{"compound": "La₂Pt₄GaAl", "space_group": "P-3m1, no. 164", "method": "r²SCAN", "interband imaginary permittivity ε″ at 0.5 eV": 72, "interband imaginary permittivity ε″ at 0.75 eV": 50, "interband imaginary permittivity ε″ at 1 eV": 32, "interband imaginary permittivity ε″ at 1.25 eV": 25, "interband imaginary permittivity ε″ at 1.5 eV": 15, "interband imaginary permittivity ε″ at 2 eV": 9.3}
{"compound": "Zr2BSe", "space_group": "R-3m", "method": "r²SCAN", "real part of the relative permittivity at 633 nm": 8.2, "ε2 at 633 nm": 11}
{"compound": "Rh2CoAl", "space_group": "Fm-3m", "method": "r²SCAN", "net magnetization [Bohr magnetons per atom]": 0.75}
{"compound": "Ca(OH)Cl·4H₂O", "space_group": "P-1, no. 2", "method": "r²SCAN+rVV10", "convex hull distance ΔE_hull [meV per atom]": 0.0, "atomisation energy per atom [eV/atom]": 3.83, "mass density [g/cc]": 1.89}
{"compound": "MnCr₂SbO₈", "space_group": "Cmmm, no. 65", "method": "r²SCAN+U", "3d-projected electron count per Mn site in the occupied bands": 4.8, "occupied Mn 3d band center relative to the Fermi level [eV]": -4.80, "3d-projected electron count per Cr site in the occupied bands": 4.0, "occupied Cr 3d band center relative to the Fermi level [eV]": -2.87, "5s-projected electron count per Sb site in the occupied bands": 0.7, "occupied Sb 5s band center relative to the Fermi level [eV]": -9.10}
{"compound": "Zr₂VAl", "space_group": "P4/mmm, no. 123", "method": "r²SCAN", "absorption cross section per unit volume of a small sphere in water from 400 to 700 nm [μm²/μm³]": 9.7, "absorption cross section per unit volume of a small sphere in water from 700 to 1350 nm [μm²/μm³]": 4.2}
{"compound": "ordered CaMg₀.₅Zn₁.₅", "space_group": "P6₃/mmc, no. 194", "method": "r²SCAN", "unscreened intraband plasma energy [eV]": 4.84, "unscreened plasma energy (minimum over polarisation directions) [eV]": 4.53, "ħω of the lowest plasmon [eV]": 11.23, "localized surface plasmon resonance quality factor −ε1/ε2 at 633 nm": 1.7, "solar absorptance of an opaque sample [%]": 22, "luminous transmittance of a 10 nm thick film [%]": 37}
{"compound": "VNi₅Al₄", "space_group": "P4/mmm, no. 123", "method": "r²SCAN", "main component Vzz of the EFG tensor at V [×10²¹ V/m²]": 0.63, "asymmetry parameter of the electric field gradient at V": 0.00, "magnitude of CQ(V) [MHz]": 0.797, "position of the highest-frequency peak in the vanadium NQR spectrum [MHz]": 0.171}
{"compound": "La₆SbAs₂Te₃", "space_group": "C2/m, no. 12", "method": "r²SCAN+rVV10", "La-5d N(EF) per eV per La atom": 0.64, "La-4f N(EF) per eV per La atom": 0.098, "Sb-5s N(EF) per eV per Sb atom": 0.003, "Sb-5p N(EF) per eV per Sb atom": 0.086, "As-4s N(EF) per eV per As atom": 0.002, "As-4p N(EF) per eV per As atom": 0.051}
{"compound": "K₂PbHgF₈", "space_group": "P2/m, no. 10", "method": "HSE", "calculated energy gap [eV]": 4.46}
{"compound": "Sr₂CuWO₆", "space_group": "I4/mmm, no. 139", "method": "r²SCAN+U", "magnitude of CQ(Cu) [MHz]": 116, "position of the highest-frequency peak in the copper NQR spectrum [MHz]": 58.1, "main component Vzz of the EFG tensor at W [×10²¹ V/m²]": -8.49, "asymmetry parameter of the electric field gradient at W": 0.04}
{"compound": "C₇H₄O₃Pb", "space_group": "P2₁/c, no. 14", "method": "r²SCAN+rVV10", "calculated SOC-corrected minimum direct gap [eV]": 2.94}
{"compound": "ScPSe₃S", "space_group": "P-1, no. 2", "method": "r²SCAN+rVV10", "volume [A^3/atom]": 24.4}
{"compound": "Fe₄Rh₂Pd₃", "space_group": "P-3m1, no. 164", "method": "r²SCAN", "interband imaginary permittivity ε″ at 0.5 eV": 34, "interband imaginary permittivity ε″ at 0.75 eV": 23, "interband imaginary permittivity ε″ at 1 eV": 22, "interband imaginary permittivity ε″ at 1.25 eV": 27, "interband imaginary permittivity ε″ at 1.5 eV": 34, "interband imaginary permittivity ε″ at 2 eV": 26}
{"compound": "EuGa₂", "space_group": "Imma, no. 74", "method": "r²SCAN", "remark": "metallic, and in good metals electrons carry most of the heat", "B/G": 1.51, "longitudinal sound velocity vL [km/s]": 3.76, "transverse acoustic velocity [km/s]": 2.23, "average speed of sound [km/s]": 2.47, "θ_Debye [K]": 262, "minimum lattice thermal conductivity κ_min [W/m-K]": 0.58}
{"compound": "MoCrSi₄", "space_group": "P4/mmm, no. 123", "method": "r²SCAN", "formation energy per atom [eV/atom]": -0.35}